Computed values

CaO4 [P2/m, No. 10] / RPA@r2SCAN / E_form: -1.0 eV per atom
rocksalt ZnO [Fm-3m, No. 225], -1% uniaxial strain along [111] / HSEsol / electron effective mass: 0.22 m_0; vs expt.: unstrained ZnO (phase not stated): electron mass = 0.27 m_e (4 K)